compound	symmetry	system	functional	work function [eV]
YNb2Ru3	P4/mmm	(110) slab, 8.9 Å slab	r²SCAN+SOC	4.00